monoclinic zirconium(IV) oxide (space group P2₁/c), F–Y complex (F_O–Y_Zr), charge +1, spin 1/2, on the O site with 3 Zr at a mean 2.09 Å, about C1 symmetry, nucleus: O with 3 Zr at 2.07 to 2.18 Å, 2.59 Å from the atom with the most spin by DD-PBE0 on HSE06 geometries -> isotropic ¹⁷O hyperfine coupling a -18.6 MHz, axial ¹⁷O hyperfine coupling b (A∥ = a + 2b) -21.4 MHz, quadrupole coupling eQVzz/h of ¹⁷O -2.10 MHz, net spin on the atom (in its Voronoi cell) 0.130 electrons
amorphous InGaZnO4 with 6.9 OH per nm², C atom (in C2H7NSi; bonded to 3 H and N; one of 2 alike) of the adsorbed product of the step O-H* + O-SiH(NMe2)2* → (O)2SiH(NMe2)* + HNMe2 (earlier: SiH(NMe2)3 binds at O-H and loses NMe2 as HNMe2), coverage 0.86 per nm² by PBEsol ΔSCF on r2SCAN+rVV10 geometries (remark: not checked against measurements; one small patch, and a learned potential made the glass; the surface is metastable, as it has a lower form; the product may have lower forms) -> core-level C 1s binding-energy shift (relative to C bonded to 3 H and N in gaseous SiH(NMe2)3) -0.74 eV
bare anatase TiO2(101), surface Ti atom (bonded to 5 O, and to Cl of the adsorbate; 0.8 Å below the adsorbate-free surface's top heavy atom; one of 2 alike) beside intact adsorbed MoOCl4, coverage 0.86 per nm² by r2SCAN ΔSCF on r2SCAN+rVV10 geometries (remark: its lab check passed, but had no case like this; partly dissociated, with a bond stretched by over 18%; its calibration, in a metal, may not carry over; at best metastable, as a reacted form is lower; less sure for a transition metal in a compound) -> core-level Ti 2p3/2 binding energy (from the vacuum level of the adsorbate-free surface, calibrated to one measured line) 463.27 eV
3C-carborundum (space group F-43m), substitutional Pt impurity at the Si site, net spin 0 μB at charge +2 and 1 μB at charge +1 by HISS (remark: the same atoms are lower as another defect; such values missed their lab check) -> relaxation energy (charge +2, from the geometry of charge +1) 0.30 eV, Huang Rhys factor (charge +2, from the geometry of charge +1) 5.2, effective phonon energy (charge +2, along the +2/+1 configuration coordinate) 49 meV, relaxation energy (charge +1, from the geometry of charge +2) 0.32 eV, Huang Rhys factor (charge +1, from the geometry of charge +2) 5.2, effective phonon energy (charge +1, along the +2/+1 configuration coordinate) 52 meV
Cl-covered Ge(110), neutral Al atom on Ge's site, 1.36 nm² cell by r2SCAN+rVV10 (remark: this method missed its lab check; includes the strain of a crowded layer) -> segregation energy from the sixth atomic layer to the top atomic layer (negative if favourable) -0.78 eV, segregation energy from the sixth atomic layer to the second atomic layer (negative if favourable) -0.05 eV, segregation energy from the sixth atomic layer to the third atomic layer (negative if favourable) -0.09 eV, segregation energy from the sixth atomic layer to the fourth atomic layer (negative if favourable) -0.11 eV
near-interfacial V_O in an amorphous Al₂O₃/SiO₂ bilayer, both layers amorphous, 0.5 Å into the amorphous SiO2 from interface 1 by HISS (remark: one site in one model; a metastable level in HSE06; includes a wider rearrangement of the stack; the same calculation in HSE06 missed its lab check) -> transition level above valence band of amorphous Al2O3 (+2/+1) 4.22 eV
reaction Ti(C6H6)* → Ti(cyclo[CCHCHCHCHCH])* + H* on Si/Ti-terminated C54-TiSi2(131) (axes a < b < c) by r2SCAN+rVV10//rev-vdW-DF2 (remark: the same calculation in rev-vdW-DF2 missed its lab check) -> activation barrier from the adsorbed reactant 0.98 eV
rutile germanium(IV) oxide, N–N complex (N_O–N_O), charge -1, spin 1/2, about C1 symmetry, nucleus: N with 3 Ge at 1.90 to 1.92 Å, part of the defect and with the most spin by DFT-HSE06 -> net p spin on the atom (in its PAW sphere) 0.558 electrons
ZrCp(NMe2)3 adsorbed on fluorinated β-Ga2O3(010), with 2.9 terminal F and 8.7 bridging F per nm², coverage 0.73 per nm², intact by r2SCAN+rVV10 (remark: not checked against measurements; the surface is metastable, as it has a lower form; a bond of the surface opens) -> adsorption energy (negative if bound) -3.48 eV
(0001)-oriented wurtzite-phase ZnO, surface-hydroxylated to 5.6 bridging OH groups/nm², surface Zn atom (bonded to 3 O, and to S of the adsorbate; 1.3 Å below the adsorbate-free surface's top heavy atom) beside intact adsorbed EtSH, coverage 0.92 per nm² by r2SCAN+rVV10 (remark: the slab has an unscreened polarization field; at best metastable, as a reacted form is lower; a bond of the surface opens) -> shortest bond length Zn-O 1.93 Å, longest bond length Zn-O 1.97 Å, bond length Zn-S (to the adsorbate) 2.44 Å
ordered Hf₀.₅Zr₀.₅O₂ (space group Pc), Y–H complex (Y_Zr–Hᵢ), net spin 1 μB at charge +1 and 0 μB at charge 0, in a metastable form at charge 0 by DFT-r2SCAN (remark: the same atoms are lower as another defect; one charge would lose its carrier to a band; the host also self-traps holes; such energies were too low in their lab check) -> vertical photoionization energy (hole release from charge +1) 0.90 eV
scandium trialuminide (Al₃Sc) (space group Pm-3m), C–vacancy complex (Cᵢ–Va_Al) by DFT-PBEsol (remark: not checked against measurements) -> formation energy relative to that of C's most stable site (extreme Al-rich limit, where a native defect costs no energy) 1.66 eV, formation energy relative to that of C's most stable site (extreme Sc-rich limit, where a native defect costs no energy) 0.81 eV, formation energy relative to that of C's most stable site (chemical potentials midway between their two extremes) 1.24 eV
hydrogenated amorphous silicon carbide (a-SiC:H, 42 at.% H, Si₄₀C₄₄H₆₀ cell), reaction Si-CH3 + H2S → Si-SH + CH4 of one molecule with one Si-CH3 bond, at one 1.88 Å bond picked as typical, with the attacked Si bonded to 4 C, and the leaving C to 3 H and 1 Si at angles of 106°, 108° and 120° to the bond, with the molecule beside it, before it reacts by r2SCAN+rVV10 (remark: the glass is a bond-switching model) -> distance from the attacked Si to the leaving C 1.89 Å, distance from the attacked Si to the molecule's S 3.69 Å, distance from the molecule's S to the transferred H 1.34 Å, distance from the leaving C to the transferred H 3.00 Å
surface step Si₂H₆* + Cl* → SiH₃SiH₂* + HCl* on the Si-terminated NbSi₂(10-12) surface carrying 9.1 preadsorbed Cl per nm², 1.53 nm² cell by optB88-vdW//rev-vdW-DF2 (remark: not checked against measurements; the surface itself rearranges; the layer rearranges into a lower form than its reference; an adsorbed state may be short-lived; it may split as it lands; the layer rearranges into a higher form than its reference, and a lower one may exist; the layer has a lower arrangement that the search missed; the search may have missed a lower arrangement of the layer; may include a further rebuilding of the surface) -> reaction energy (each species adsorbed separately) 1.48 eV
gaseous S(O)H, name: hydridooxosulfur by binary-encounter-Bethe (BEB) theory on G0W0 levels//ωB97X-D3(BJ) (remark: not checked against measurements) -> total electron-impact ionization cross section at 100 eV 5.16 Å², total electron-impact ionization cross section at 200 eV 4.19 Å², total electron-impact ionization cross section at 500 eV 2.50 Å², total electron-impact ionization cross section at 1000 eV 1.53 Å²
gas-phase dissociative electron attachment e⁻ + Pd(OH)(dmap) → Pd(OH)⁻ + dmap, dmap: 1-dimethylamino-2-propoxo by ωB97M-V//ωB97X-D3(BJ) (remark: not checked against measurements) -> thermochemical threshold energy at 0 K 1.78 eV
the reaction Al(EtCp)* → Al* + (EtCp)* on Al/Ru-terminated RuAl(110) by r2SCAN+rVV10//rev-vdW-DF2 (remark: this method puts whole depositions too far uphill; the slab's lower magnetic state isn't used) -> reaction energy (each species adsorbed separately) -0.30 eV
monoclinic hafnium(IV) oxide, Sn–Zr complex (Sn_Hf–Zr_Hf), charge -1, spin 1/2, about C1 symmetry, nucleus: O with 3 Hf at 2.12 to 2.19 Å and 1 Sn at 2.31 Å, 2.31 Å from the atom with the most spin by r2SCAN on HSE06 geometries (remark: this charge is never the stable one; in a test radical the isotropic part was over 25% off the all-electron value) -> isotropic ¹⁷O hyperfine coupling a -103 MHz, axial ¹⁷O hyperfine coupling b (A∥ = a + 2b) -11.6 MHz
In-Zn-O in the amorphous phase (In:Zn at. ratio 5:1), O atom (bonded to 4 In; 2.82 Å from the defect) at interstitial H (charge -1; as a hydroxyl; nearest metals Zn at 2.6 Å, In at 2.6 Å, In at 2.7 Å, In at 2.8 Å and In at 2.8 Å) by DFT-r2SCAN (remark: such values missed their lab check; a learned potential made the glass; it may ionize in a larger cell; metals trap two of the electrons, and in HSE06 such forms are almost never as stable as charge +1; includes a lasting rearrangement of the glass) -> quadrupole coupling C_Q of ¹⁷O 3.71 MHz, field-gradient asymmetry η 0.63
transition state in the aqueous oxidation of the Si-Si bond of SiHF-Si on an edge of a ten-atom cage cut from silicon and capped with H, as on a (100) face (a cluster model of silicon) by H2O2 with HCl, 3 further explicit waters, etchant at 1 mol/L, its parts already together, one-step oxidation; at this point: 3 Si-O bonds form, Si-Si breaks, O-O breaks and 2 H transfers by B3LYP-D4/C-PCM -> Si-Si distance (bond to the leaving group) 2.427 Å, magnitude of the imaginary frequency 441 cm-1
F_O defect in a-Ga-Zn-O (Ga/Zn = 1/5), at an O site originally bonded to Ga at 1.81 Å, Zn at 1.86 Å, Zn at 1.92 Å by DFT-HSE06 (remark: a learned potential made the glass; not checked against measurements; one site in one model) -> Fermi level, counted upwards from the conduction band minimum, at which the ion takes two electrons and parts into a neutral O vacancy and a distant ion (charge +1) 0.10 eV
non-polar orthorhombic (Pbcn) Hf0.75Zr0.25O2 with Ga on 6.25% of the cation sites and compensating vacancies on 1.56% of the O sites, stress-free, one quasi-random Hf23Zr7Ga2O63 cell by r2SCAN+rVV10 -> effective coordination number of Ga 5.3, mean bond length of Ga 1.965 Å, effective coordination number of Hf 5.8, mean bond length of Hf 2.078 Å, effective coordination number of Zr 5.6, mean bond length of Zr 2.086 Å
rhodium monosilicide (RhSi) (space group Pnma), Cl bound to the Si vacancy by DFT-r2SCAN (remark: not checked against measurements) -> log10 of the vacancies per host atom needed to trap half of the Cl (100 °C) -69.2, log10 of the vacancies per host atom needed to trap half of the Cl (400 °C) -38.5, log10 of the vacancies per host atom needed to trap half of the Cl (800 °C) -24.2
clean (111) surface of copper, N atom (in C2H6N; bonded to 2 C, and to 2 Cu of the surface) of reacted Sn(NMe2)4 (split into C6H18N3Sn (on Cu) and C2H6N (on Cu)), coverage 0.67 per nm² by r2SCAN ΔSCF on r2SCAN+rVV10 geometries (remark: its lab check passed, but had no case like this; other products may be lower) -> core-level N 1s binding energy (from the Fermi level, calibrated to one measured line) 397.61 eV